Task: estimate the RPBE on rescaled rev-vdW-DF2 geometries result for Mn-doped Ru(101̄1) (one substitutional dopant, site 2.3 Å below the surface) (remark: the same calculation in rev-vdW-DF2 missed its lab check on pure metals).
Answer: substitution energy relative to an isolated Mn atom and bulk Ru -3.32 eV and segregation energy ΔE_seg referenced to a like site 4.4 Å beneath the surface (negative values favour this site) -0.11 eV

Task: estimate the BEEF-vdW on rescaled rev-vdW-DF2 geometries result for Si/Ti-terminated Ti₅Si₃(0001) with one Ti atom 5.1 Å below the surface replaced by Sb (remark: the same calculation in rev-vdW-DF2 missed its lab check on pure metals).
Answer: substitution energy of Sb for Ti (Sb referenced to gas-phase SbH₃ minus 3/2 H₂, Ti to solid Ti) 1.29 eV

Task: estimate the r2SCAN+rVV10 on rescaled rev-vdW-DF2 geometries result for TiN(100) with Ta in place of one Ti atom 2.2 Å below the surface (remark: the same calculation in rev-vdW-DF2 missed its lab check on pure metals).
Answer: substitution energy E_sub (Ta on the Ti site, elemental solid reference states) 1.84 eV

Task: estimate the r2SCAN+rVV10 on rescaled rev-vdW-DF2 geometries result for Pd in place of one Al atom 4.0 Å below the Al-terminated Al3Ti(110) surface (remark: the same calculation in rev-vdW-DF2 missed its lab check on pure metals).
Answer: substitution energy E_sub (Pd on the Al site, elemental solid reference states) 0.64 eV

Q: What does rev-vdW-DF2 give for H in place of one Pt atom 4.0 Å below the Si-terminated PtSi(011) surface (axes b < a < c, H sits at the side of the vacancy, whose formation is included) (remark: this method missed its lab check on pure metals)?
A: The substitution energy of H for Pt, H from gaseous ½ H₂, Pt returned to solid Pt is 2.19 eV.

Q: What does RPBE on r2SCAN geometries give for amorphous Ru₃₇Ta₃₇N₂₆ with one Ru atom replaced by Pd (site-averaged) (remark: not checked against measurements; a learned potential made the glass; only 2 sites gave a value)?
A: The substitution energy with bulk Pd and bulk Ru as reference states is 0.09 eV.

Q: What does RPBE on r2SCAN geometries give for amorphous NbN with one Nb atom replaced by In (site-averaged) (remark: not checked against measurements; a learned potential made the glass)?
A: The substitution energy with bulk In and bulk Nb as reference states is 3.31 eV.

Task: estimate the PBEsol on r2SCAN geometries result for amorphous Ni₅₀Zr₅₀ with one Zr atom replaced by W (site-averaged) (remark: not checked against measurements; a learned potential made the glass; only 2 sites gave a value).
Answer: substitution energy with bulk W and bulk Zr as reference states 1.01 eV

Q: What does rev-vdW-DF2 give for Al in place of one Ta atom 3.3 Å below the N-terminated ε-TaN(10-11) surface (remark: this method missed its lab check on pure metals)?
A: The substitution energy E_sub (Al on the Ta site, elemental solid reference states) is 1.63 eV.

Q: What does RPBE on r2SCAN geometries give for Bi on W's site in amorphous W2C (mean over sites) (remark: not checked against measurements; a learned potential made the glass)?
A: The substitution energy with bulk Bi and bulk W as reference states is 3.37 eV.

Task: estimate the RPBE on rescaled rev-vdW-DF2 geometries result for Ir in place of one Zr atom 1.1 Å below the Si-terminated ZrSi2(021) surface (axes c < a < b) (remark: the same calculation in rev-vdW-DF2 missed its lab check on pure metals).
Answer: substitution energy E_sub (Ir on the Zr site, elemental solid reference states) 1.04 eV and segregation energy ΔE_seg referenced to a like site 4.6 Å beneath the surface (negative values favour this site) -1.59 eV

Task: estimate the r2SCAN result for amorphous Ti₃₈B₂₅N₃₇ with one Ti atom replaced by B (site-averaged) (remark: not checked against measurements; a learned potential made the glass).
Answer: substitution energy with bulk B and bulk Ti as reference states 3.23 eV